Calculated properties

GGA-PBEsol predicts that TaNb<sub>2</sub>MoAs<sub>4</sub> [No. 1] has a K<sub>0</sub> of 186 GPa.
BLYP predicts that a neutral Mn antisite on the Au site (Mn<sub>Au</sub>) (site 2 of 3) in MnAu<sub>7</sub> [No. 139] (32-atom cell) has an electronic DOS in a window of about ±0.4 eV centered on the Fermi energy of 0.424 states/eV per atom, a spin polarization P close to the Fermi level of -0.37 %, a total magnetization of the cell of 3.818 μ_B and a max. atomic spin moment m<sub>s</sub> of 4.081 μ_B.
GGA-PBEsol predicts that TlCdSbBr<sub>6</sub>(11-20) surface [No. 149] (7.1 Å film) has an ionisation energy of 6.70 eV.
BEEF-vdW gives Cs2InBiI6 [R-3] a reciprocal of the direction-averaged inverse hole effective mass of 0.139 m₀.
HSE gives α-Ga<sub>2</sub>O<sub>3</sub>(11-20) surface [No. 167] (10.0 Å film) a surface energy σ of 1.53 J/m².
r²SCAN predicts that Y<sub>3</sub>NiSn<sub>5</sub> [No. 189] has a unit cell dimension a of 7.747 Å, a c-axis lattice parameter of 4.229 Å, a ρ of 6.943 g/cm³, a mean NN distance of 2.877 Å and a closest atom–atom distance of 2.777 Å.
r2SCAN+rVV10 predicts that the (10-10) surface of Pb3CdS2Se2 [R-3m] (3.6 Å film) has an ionisation energy of 4.48 eV.
vdW-DF-cx predicts that CaScSe<sub>2</sub> [No. 129] (remark: doubtful: it includes the strain energy of another functional's geometry) has an enthalpy of formation of -1.92 eV/atom.
PET-OMAD-S (machine-learned potential) gives Mg<sub>2</sub>Rh [No. 63] an enthalpy of formation of -0.34 eV/atom.
vdW-DF-cx gives a neutral Ge antisite on the Si site (Ge<sub>Si</sub>) (next to 1 Ge and 3 Si) in ordered Ge<sub>0.25</sub>Si<sub>0.75</sub> [No. 25] (32-atom cell) a computed gap between the highest occupied and lowest unoccupied levels of 0.181 eV.
GGA-PBEsol predicts that neutral He at an interstitial site (He<sub>i</sub>) in Nb<sub>2</sub>AlSb<sub>3</sub> [No. 115] (24-atom cell) has an electronic DOS in a window of about ±0.4 eV centered on the Fermi energy of 0.277 states/eV per atom.
HSE predicts that Ta<sub>2</sub>CoNi<sub>5</sub>Al<sub>4</sub> [No. 139] has an average volume per atom of 12.4 A^3/atom.
HSE gives SrCu<sub>2</sub>Al<sub>3</sub> [No. 191] a computed band gap E<sub>g</sub> of 0.00 eV.
r²SCAN predicts that MnSbTe [No. 14] (remark: doubtful: it includes the strain energy of another functional's geometry) has an enthalpy of formation of -0.04 eV/atom.
r²SCAN predicts that BaPdZnAl(11-20) surface [No. 160] (10.9 Å film) has a mean NN distance of 2.710 Å, a distance between the top and bottom atomic planes of the slab of 9.947 Å and a closest atom–atom distance of 2.449 Å.
LDA predicts that Ca<sub>4</sub>Zn<sub>2</sub>Al [No. 166] has an average volume per atom of 25.2 A^3/atom.